| compound | case | method | remark | result |
|---|---|---|---|---|
| the Σ41 (910)[001] symmetric tilt grain boundary in bcc W | - | LAK + Landauer transport | the same calculation in r2SCAN missed its lab check | areal resistance 0.629 fΩ m²; mean electron reflectance 32.9 %; area-normalized Landauer conductance 0.5233 ×10¹⁵ S/m² |
| (101̄5) twin boundary of MoP with the WC structure | - | PBEsol + Landauer transport | the same calculation in r2SCAN missed its lab check on pure metals' clean boundaries; a lower structure may exist | areal resistance 1.73 fΩ m²; mean electron reflectance 56.5 %; area-normalized Landauer conductance 0.3258 ×10¹⁵ S/m² |
| the Σ33 (441)[1-10] symmetric tilt grain boundary in fcc Rh | - | r2SCAN + Landauer transport | this method missed its lab check; a lower structure may exist; may depend on the cell's size | areal resistance 0.397 fΩ m²; mean electron reflectance 47.7 %; area-normalized Landauer conductance 1.202 ×10¹⁵ S/m² |
| the asymmetric 44.4° grain boundary (1 -11 5)/(-1 -1 1) (Σ21) in CsCl-type RuAl | - | r2SCAN + Landauer transport | this method missed its lab check on pure metals' clean boundaries; a form of nearly equal energy has another resistance; may not be converged | areal resistance 1.47 fΩ m²; average reflection probability R for electrons incident from the (1 1̄1 5) grain 66.0 %; average reflection probability R for electrons incident from the (1̄ 1̄ 1) grain 67.2 %; area-normalized Landauer conductance 0.4533 ×10¹⁵ S/m² |
| (20-23)[1-210] symmetric tilt grain boundary in AlB2-type TiB2 | - | PBEsol + Landauer transport | the same calculation in r2SCAN missed its lab check on pure metals' clean boundaries | areal resistance 4.85 fΩ m²; mean electron reflectance 60.5 %; area-normalized Landauer conductance 0.1248 ×10¹⁵ S/m² |
| the bcc Mo(110) / one sheet of graphene / CsCl-type NiAl(110) junction | listed from the bottom up, matched at 19:26:12 surface cells, strained by up to 2.5%, each crystal's close-packed rows turned from the last one's by 5° then 8°, taking the sheet's zigzag rows | r2SCAN + Landauer transport | this method missed its lab check on sharp joins of pure metals; an idealized interface | areal resistance 11.9 fΩ m²; electron reflection coefficient R (mean), bottom Mo side incidence 93.1 %; mean electron reflection probability for incidence from the upper NiAl 92.5 %; area-normalized Landauer conductance 0.07808 ×10¹⁵ S/m² |
| Σ3 (111)[1-10] symmetric tilt grain boundary in rock-salt TiN | - | PBEsol + Landauer transport | the same calculation in r2SCAN missed its lab check on pure metals' clean boundaries | areal resistance 0.498 fΩ m²; mean electron reflectance 39.7 %; area-normalized Landauer conductance 0.7969 ×10¹⁵ S/m² |
| C54 TiSi2(001) / 7.7 Cl atoms per nm² / bcc Mo(110) junction | stack given bottom-up, 4 surface cells matched to 11, strains of up to 2%, close-packed rows twisted 13° from one crystal to the next, shortest axis a, longest axis c | PBEsol + Landauer transport | the same calculation in r2SCAN missed its lab check on sharp joins of pure metals; an idealized interface; a lower structure may exist | areal resistance 3.24 fΩ m²; average electron reflection probability R from the lower TiSi₂ side 59.1 %; mean electron reflection probability for incidence from the upper Mo 81.7 %; area-normalized Landauer conductance 0.2172 ×10¹⁵ S/m² |
| junction with 4 monolayers of bcc Ta(110) between two fcc Cu(111) electrodes | layers named in order from the bottom, domain matching 14:10:14 in surface cells, strain within 2.1%, close-packed rows offset in azimuth by 9° then 9° relative to the preceding layer, one lead twinned relative to the other | r2SCAN + Landauer transport | this method missed its lab check on sharp joins of pure metals; an idealized interface | areal resistance 1.41 fΩ m²; mean electron reflectance 61.1 %; area-normalized Landauer conductance 0.4347 ×10¹⁵ S/m² |
| C11b WSi₂(110)/TaN(111)/C11b WSi₂(110) junction with 7 atomic layers of Ta-terminated rock-salt TaN | layers given from bottom to top, coincidence supercell of 3:7:3 surface cells, strain ≤ 3.4%, close-packed directions rotated by 19° then 19° from one crystal to the next | PBEsol + Landauer transport | the same calculation in r2SCAN missed its lab check on sharp joins of pure metals; an idealized interface; sensitive to the cell, as the crystal has few channels; a lower structure may exist | areal resistance 15.4 fΩ m²; mean electron reflectance 68.6 %; area-normalized Landauer conductance 0.04452 ×10¹⁵ S/m² |
| the Σ9 (7 7 10)/(-1 -1 14)[1-10] asymmetric tilt grain boundary in bcc Mo | - | r2SCAN + Landauer transport | this method missed its lab check; may not be converged | areal resistance 1.18 fΩ m²; average reflection probability R for electrons incident from the (7 7 10) grain 58.4 %; average reflection probability R for electrons incident from the (1̄ 1̄ 14) grain 59.4 %; area-normalized Landauer conductance 0.5011 ×10¹⁵ S/m² |
| 64° asymmetrical (7 5̄ 10)//(3 1̄ 22) boundary in C11b-structured WSi₂ | - | PBEsol + spin-orbit coupling + Landauer transport | the same calculation in r2SCAN missed its lab check on pure metals' clean boundaries; a lower structure may exist; sensitive to the cell, as the crystal has few channels | areal resistance 13.5 fΩ m²; average reflection probability R for electrons incident from the (7 5̄ 10) grain 66.8 %; average reflection probability R for electrons incident from the (3 1̄ 22) grain 68.9 %; area-normalized Landauer conductance 0.05012 ×10¹⁵ S/m² |
| fcc Cu(111) / L10 TiAl(101) junction | layers listed bottom to top, 18:7 commensurate supercell, up to 1% strain, close-packed directions misaligned by 19° between successive crystals | PBEsol + Landauer transport | the same calculation in r2SCAN missed its lab check on sharp joins of pure metals; an idealized interface; its magnetic state is unsure | areal resistance 1.10 fΩ m²; electron reflection coefficient R (mean), bottom Cu side incidence 57.7 %; mean electron reflection probability for incidence from the upper TiAl 45.9 %; area-normalized Landauer conductance 0.4710 ×10¹⁵ S/m² |
| Si substituting for Ti at the asymmetric 82° grain boundary (-1 3 -2)/(-1 0 1) in C54 TiSi2 | lowest arrangement found, 4.97 antisite atoms per nm², with a the shortest axis and c the longest | r2SCAN + Landauer transport | this method missed its lab check on pure metals' clean boundaries | areal resistance 2.53 fΩ m²; average reflection probability R for electrons incident from the (1̄ 3 2̄) grain 61.3 %; average reflection probability R for electrons incident from the (1̄ 0 1) grain 62.2 %; area-normalized Landauer conductance 0.2436 ×10¹⁵ S/m² |
| Σ7 (21-30) twin boundary in WC-type TaN | - | LAK + Landauer transport | the same calculation in r2SCAN missed its lab check on pure metals' clean boundaries; may include another fault beside the boundary; a lower structure may exist; sensitive to the cell, as the crystal has few channels | areal resistance 872 fΩ m²; mean electron reflectance 96.2 %; area-normalized Landauer conductance 0.001103 ×10¹⁵ S/m² |
| the fcc Cu(111) / fcc Ir(111) junction | the lowest in energy of 3 small samples, listed from the bottom up, matched at 13:12 surface cells, strained by up to 1.7%, each crystal's close-packed rows turned from the last one's by 16°, with about 25% of the atoms exchanged at random between the two interfacial planes | r2SCAN + Landauer transport | this method missed its lab check on sharp joins of pure metals; the mixing is imposed, and needn't be stable | areal resistance 0.680 fΩ m²; electron reflection coefficient R (mean), bottom Cu side incidence 35.0 %; mean electron reflection probability for incidence from the upper Ir 63.1 %; area-normalized Landauer conductance 0.7217 ×10¹⁵ S/m² |
| Ni-site Al at a CsCl-type NiAl asymmetrical GB (Σ75, (3 4̄ 0)/(2 1̄1 10), 52.2°) | antisites at 6.5 at./nm² in the lowest-energy distribution found | r2SCAN + Landauer transport | this method missed its lab check on pure metals' clean boundaries; may depend on the cell's size; may not be converged | areal resistance 0.978 fΩ m²; average reflection probability R for electrons incident from the (3 4̄ 0) grain 50.0 %; average reflection probability R for electrons incident from the (2 1̄1 10) grain 50.4 %; area-normalized Landauer conductance 0.5131 ×10¹⁵ S/m² |
| bcc Mo(110)/fcc Cu(111) interface with 7.8 O atoms/nm² | layers listed bottom to top, 11:14 commensurate supercell, up to 1.7% strain, close-packed directions misaligned by 4° between successive crystals | r2SCAN + Landauer transport | this method missed its lab check on sharp joins of pure metals; an idealized interface | areal resistance 1.33 fΩ m²; electron reflection coefficient R (mean), bottom Mo side incidence 60.8 %; mean electron reflection probability for incidence from the upper Cu 59.5 %; area-normalized Landauer conductance 0.4521 ×10¹⁵ S/m² |
| the asymmetric 71° grain boundary (0 -1 1)/(2 -3 1) in δ-Ni2Si | - | r2SCAN + Landauer transport | this method missed its lab check on pure metals' clean boundaries | areal resistance 1.25 fΩ m²; average reflection probability R for electrons incident from the (0 1̄ 1) grain 43.6 %; average reflection probability R for electrons incident from the (2 3̄ 1) grain 46.0 %; area-normalized Landauer conductance 0.3573 ×10¹⁵ S/m² |
| hcp Ru(0001) / 2 atomic planes of bcc Ta(110) / hcp Ru(0001) junction | layers given from bottom to top, coincidence supercell of 11:9:11 surface cells, strain ≤ 0.1%, close-packed directions rotated by 5° then 5° from one crystal to the next | r2SCAN + Landauer transport | this method missed its lab check on sharp joins of pure metals; an idealized interface | areal resistance 1.37 fΩ m²; mean electron reflectance 69.8 %; area-normalized Landauer conductance 0.5097 ×10¹⁵ S/m² |
| the Σ3 (11 11 -7)/(-1 -1 17)[1-10] asymmetric tilt grain boundary in fcc Al | - | PBEsol + Landauer transport | the same calculation in r2SCAN missed its lab check; may include another fault beside the boundary; a lower structure may exist | areal resistance 0.218 fΩ m²; average reflection probability R for electrons incident from the (11 11 7̄) grain 22.9 %; average reflection probability R for electrons incident from the (1̄ 1̄ 17) grain 26.4 %; area-normalized Landauer conductance 1.131 ×10¹⁵ S/m² |
| the hcp Ru(0001) / 2 atomic planes of bcc Mo(110) / hcp Ru(0001) junction | listed from the bottom up, matched at 15:14:15 surface cells, strained by up to 1.8%, each crystal's close-packed rows turned from the last one's by 11° then 11° | LAK + Landauer transport | the same calculation in r2SCAN missed its lab check on sharp joins of pure metals; an idealized interface | areal resistance 1.05 fΩ m²; mean electron reflectance 63.8 %; area-normalized Landauer conductance 0.6087 ×10¹⁵ S/m² |
| (101̄2)[12̄10] symmetric tilt GB in hcp Os | - | r2SCAN + Landauer transport | this method missed its lab check; may not be converged | areal resistance 0.785 fΩ m²; mean electron reflectance 53.3 %; area-normalized Landauer conductance 0.6796 ×10¹⁵ S/m² |
| (21-33) twin boundary in WC-type WC | - | r2SCAN + Landauer transport | this method missed its lab check on pure metals' clean boundaries | areal resistance 5.84 fΩ m²; mean electron reflectance 61.2 %; area-normalized Landauer conductance 0.1048 ×10¹⁵ S/m² |
| C11b MoSi2(110) / about 10 Å of melt-quenched TiN / C11b MoSi2(110) junction | lowest-E of 3 small models, layers in order from the bottom up, parallel close-packed rows | PBEsol + Landauer transport | the same calculation in r2SCAN missed its lab check on sharp joins of pure metals; a learned potential made the glass; sensitive to the cell, as the crystal has few channels | areal resistance 18.7 fΩ m²; mean electron reflectance 69.6 %; area-normalized Landauer conductance 0.03718 ×10¹⁵ S/m² |
| fcc Cu(111) / Rh2Si-terminated MnP-type RhSi(101) junction | layers listed bottom to top, 20:4 commensurate supercell, up to 1.8% strain, close-packed directions misaligned by 10° between successive crystals | PBEsol + Landauer transport | the same calculation in r2SCAN missed its lab check on sharp joins of pure metals; an idealized interface; sensitive to the cell, as the crystal has few channels | areal resistance 5.37 fΩ m²; electron reflection coefficient R (mean), bottom Cu side incidence 89.4 %; mean electron reflection probability for incidence from the upper RhSi 38.2 %; area-normalized Landauer conductance 0.1188 ×10¹⁵ S/m² |
| (325̄1) twin-matrix interface in HCP ruthenium | - | LAK + Landauer transport | the same calculation in r2SCAN missed its lab check | areal resistance 0.525 fΩ m²; mean electron reflectance 44.0 %; area-normalized Landauer conductance 0.8388 ×10¹⁵ S/m² |
| Ir/TiN/Ir trilayer of fcc Ir(111) and rock-salt TiN(001), the TiN being 6 atomic planes thick | layers named in order from the bottom, domain matching 16:11:16 in surface cells, strain within 2.4%, close-packed rows offset in azimuth by 4° then 4° relative to the preceding layer, one lead twinned relative to the other | LAK + Landauer transport | the same calculation in r2SCAN missed its lab check on sharp joins of pure metals; an idealized interface | areal resistance 7.25 fΩ m²; mean electron reflectance 93.1 %; area-normalized Landauer conductance 0.1285 ×10¹⁵ S/m² |
| Σ9(114) symmetric [11̄0] tilt boundary in face-centered cubic copper | - | PBEsol + Landauer transport | the same calculation in r2SCAN missed its lab check; a lower structure may exist | areal resistance 0.118 fΩ m²; mean electron reflectance 11.8 %; area-normalized Landauer conductance 1.001 ×10¹⁵ S/m² |
| asymmetric 45.0° grain boundary (4 -4 1)/(-1 -14 10) (Σ99) in L12 Al3Sc | - | LAK + Landauer transport | the same calculation in r2SCAN missed its lab check on pure metals' clean boundaries; a form of nearly equal energy has another resistance | areal resistance 2.07 fΩ m²; average reflection probability R for electrons incident from the (4 4̄ 1) grain 53.8 %; average reflection probability R for electrons incident from the (1̄ 1̄4 10) grain 54.2 %; area-normalized Landauer conductance 0.2609 ×10¹⁵ S/m² |
| bcc Mo(110) / Rh2Si-terminated MnP-type RhSi(101) junction | layers listed bottom to top, 8:2 commensurate supercell, up to 2.7% strain, close-packed directions misaligned by 4° between successive crystals | LAK + Landauer transport | the same calculation in r2SCAN missed its lab check on sharp joins of pure metals; an idealized interface; sensitive to the cell, as the crystal has few channels | areal resistance 7.50 fΩ m²; electron reflection coefficient R (mean), bottom Mo side incidence 92.0 %; mean electron reflection probability for incidence from the upper RhSi 48.2 %; area-normalized Landauer conductance 0.09351 ×10¹⁵ S/m² |
| bcc Mo(110) / 7.5 Cl atoms per nm² / CsCl-type NiAl(110) junction | layers listed bottom to top, 9:6 commensurate supercell, up to 2.5% strain, close-packed directions misaligned by 16° between successive crystals | r2SCAN + Landauer transport | this method missed its lab check on sharp joins of pure metals; an idealized interface | areal resistance 3.01 fΩ m²; electron reflection coefficient R (mean), bottom Mo side incidence 77.1 %; mean electron reflection probability for incidence from the upper NiAl 75.9 %; area-normalized Landauer conductance 0.2543 ×10¹⁵ S/m² |